DFT results

When Ge substituting for Sn (site 4 of 4) in SrMg2Sn4 [P-1] (1 in 16) is calculated with r2SCAN meta-GGA, the a is 6.463 Å, the b-axis lattice constant is 6.927 Å, the c-axis length is 9.053 Å, the doped-site bond distance d$_{avg}$, averaged over the 12 nearest neighbours is 3.289 Å and the lattice volume change on a per-atom basis is -1.317 %.

We ran DFT (PBEsol) on Zr substituting for Hf (next to 6 Fe, 6 Hf and 2 Rh) in Hf$_6$Fe$_5$Rh [C2/m] (1 in 12) and found that its a is 7.667 Å, its b-axis lattice constant is 13.24 Å, its c-axis length is 4.420 Å, its doped-site bond distance d$_{avg}$, averaged over the 14 nearest neighbours is 2.901 Å and its lattice volume change on a per-atom basis is 0.228 %.

We ran r2SCAN meta-GGA on Sr$_2$Pd$_4$P$_3$Sb [P-4m2] and found that its a is 4.358 Å and its c-axis length is 10.21 Å.

We ran r2SCAN meta-GGA on La$_8$GeP$_3$Te$_4$ [R-3m] and found that its a is 8.812 Å and its c-axis length is 22.35 Å.

We ran r2SCAN meta-GGA on N substituting for O (site 6 of 6) in MnI$_2$O$_6$ [P2$_1$] (4.17% N) (remark: not the ground state) and found that its a is 5.565 Å, its b-axis lattice constant is 5.059 Å, its c-axis length is 9.611 Å, its ⟨d$_{NN}$⟩ at the dopant site is 1.881 Å and its lattice volume change on a per-atom basis is -1.288 %.

When Al substituting for Zn in Mg$_4$Au$_2$Zn [R-3m] (1 in 7) is calculated with r2SCAN meta-GGA, the a is 4.577 Å, the c-axis length is 21.98 Å, the doped-site bond distance d$_{avg}$, averaged over the 14 nearest neighbours is 2.994 Å and the lattice volume change on a per-atom basis is 0.139 %.

We ran r2SCAN meta-GGA on Zn substituting for Mg in Sr$_4$Mg$_3$ [Cmmm] (1 in 12) and found that its a is 6.649 Å, its b-axis lattice constant is 11.64 Å, its c-axis length is 7.126 Å, its doped-site bond distance d$_{avg}$, averaged over the 12 nearest neighbours is 3.670 Å and its lattice volume change on a per-atom basis is -1.435 %.

We ran r2SCAN meta-GGA on Fe substituting for Cu in LiCu$_2$Si [Fm-3m] (1 in 16) and found that its a is 5.699 Å, its doped-site bond distance d$_{avg}$, averaged over the 8 nearest neighbours is 2.456 Å and its lattice volume change on a per-atom basis is -0.148 %.

When O substituting for N (site 1 of 5) in TaW3MoN5 [P3m1] (1 in 20) is calculated with r2SCAN meta-GGA, the a is 2.878 Å, the c-axis length is 14.49 Å, the doped-site bond distance d$_{avg}$, averaged over the 6 nearest neighbours is 2.312 Å and the lattice volume change on a per-atom basis is 0.897 %.

We ran r2SCAN meta-GGA on Cu2ZnAsS4 [I-42m] and found that its a is 5.367 Å and its c-axis length is 10.71 Å.

When Mg substituting for Mn in MoMnInC [P-3m1] (1 in 8) is calculated with r2SCAN meta-GGA, the a is 3.082 Å, the c-axis length is 13.55 Å, the doped-site bond distance d$_{avg}$, averaged over the 3 nearest neighbours is 2.219 Å and the lattice volume change on a per-atom basis is 1.423 %.

We ran DFT (PBEsol) on AuSnSb [F-43m] and found that its a is 6.733 Å, its crystallographic density D$_x$ is 9.519 g/cm^3, its nearest-neighbor distance averaged over all atoms is 2.916 Å and its average distance from Au to its 8 nearest neighbors is 2.916 Å.